Crystal, Symmetry, System, Method, Remark, Result
ZnBe2Se3, Cc, native beryllium interstitial (Be_i), r2SCAN with HSE06 band edges, further charges may be stable, free-to-bound emission linewidth at 300 K (hole capture in charge state +1) 0.55 eV
Sr-hardystonite (distrontium zinc disilicate), -, strontium vacancy (V_Sr), r2SCAN with HSE06 band edges, further charges may be stable, emission bandwidth at 300 K for electron capture by a center of charge -1 0.81 eV
MnCu3, Pm-3m, dilute-limit Se incorporation, r2SCAN meta-GGA, it replaces Cu; with a chemical potential of 0.0 eV for the replaced atom, dissolution energy from the elemental solute 0.02 eV
Aurivillius-phase strontium bismuth tantalum oxide, Cmc2_1, "oxygen vacancy (V_O), site 4a at 0 0.21 0.48", r2SCAN with HSE06 band edges, further charges may be stable, trap level Et − Ev (+/2+) 3.75 eV; trap depth Ec − Et (+/2+) 0.00 eV; trap level Et − Ev (0/+) 3.75 eV; trap depth Ec − Et (0/+) 0.00 eV
ordered In0.75Ga0.25N, Cm, "magnesium incorporated on the indium sublattice (Mg_In), site 2a at 0 0 0, in equilibrium with the phases into which the crystal would decompose", r2SCAN with HSE06 band edges, -, formation energy at the VBM for charge state 0 1.65 eV; formation energy at the VBM for charge state -1 1.71 eV
diamond-cubic germanium, -, lithium interstitial paired with carbon on a lattice site (Li_i–C_Ge), HSE06 hybrid DFT, shallow levels aren't counted, only thermodynamically stable charge state 1 e
α-CoSn3, -, dilute-limit Rh incorporation, r2SCAN meta-GGA, it replaces Co; with a chemical potential of 0.0 eV for the replaced atom, dissolution energy from the elemental solute -1.39 eV
scheelite-type strontium chromate(VI), -, lithium incorporated on the strontium sublattice (Li_Sr), HSE06 hybrid DFT, -, trap level Et − Ev (−/+) 1.19 eV; trap depth Ec − Et (−/+) 2.66 eV
PdPt3Cu2, P-3m1, "(10-11) facet, PdCu2 termination above 3 Pt", r2SCAN meta-GGA, -, workfunction 4.93 eV
ordered CuInSe1.5S0.5, C2, "(20-1) facet, Se termination above In, from the bulk band edges", HSE06 hybrid DFT, -, ionisation energy 5.63 eV
Sc2CuAu3, P4mm, "(110) facet, Sc2CuAu3 termination above Sc2CuAu3", r2SCAN meta-GGA, -, change in distance of the outermost Sc atoms from the slab midplane on relaxation 0.03 Å; change in distance of the outermost Cu atoms from the slab midplane on relaxation -0.16 Å
FeRuO4, P2_1/c, "(001) facet, 2 O termination above FeRu, from the bulk band edges", r2SCAN meta-GGA, -, electron affinity (EA) 5.82 eV